First-principles data

| Compound | Space group | Case | Functional | Theoretical bandgap [eV] | lab value |
|---|---|---|---|---|---|
| Hf2N2S | Immm | -2.4% uniaxial strain along [010] | LDA | 2.0 | - |
| CdZn5Te6 | P-4m2 | - | DD-r²SCANH | 2.3 | - |
| TaPt2Ag | I4/mmm | - | HSE06 | 0.0 | - |
| Mg3VO4 | P2/c, No. 13 | (100) biaxial strain, ε = -1.2% | HSE06 | 3.5 | - |
| Mn2GeTe4 | I-42m, No. 121 | - | PBEsol+U | 0.2 | - |
| β-Ga2O3 | C2/m, No. 12 | (100) biaxial strain, ε = -2.4% | B3PW91 | 4.5 | unstrained Ga2O3 (C2/m): band gap 4.9 eV (direct) |
| CoSb3 skutterudite | - | under an applied pressure of 1.5 GPa | HSE06 | 0.7 | CoSb3 (skutterudite, Im-3) at ambient pressure: band gap 0.04 eV (single crystal, Shubnikov-de Haas) |
| MnIrGa | I4mm, No. 107 | using the MnCoGa cell parameters | r2SCAN | 0.0 | - |
| CaCdZnS3 | Cm, No. 8 | - | PBEsol+U | 2.1 | - |
| Cd3Hg2S4Te | Imm2, No. 44 | - | GW (G0W0@r²SCAN) | 0.7 | - |
| Al4BAs3Sb2 | Cm, No. 8 | using the Ga4BAs3Sb2 cell parameters | HSE06 | 1.2 | - |
| BaSrPdZn | R3m, No. 160 | - | rev-vdW-DF2 | 0.0 | - |